Ga2Hf4GeC (space group P-3m1) by LAK (remark: doubtful: it includes the strain energy of another functional's geometry) -> formation enthalpy -0.48 eV/atom
BaSr2Mg3O6 (space group C2) by PBEsol -> formation enthalpy -2.65 eV/atom